Simulation summary

Crystal	Functional	Onset of the high-absorption region (α ≥ 10/μm) [eV]	R(589 nm) [%]	n(589 nm)	Im(ñ) at 589 nm	n(193 nm)	Im(ñ) at 193 nm	measured
zinc-blende ScN	DD-RSH-CAM	4.225	17.04	2.406	0.000	3.248	1.119	ScN (Fm-3m): refractive index 2.46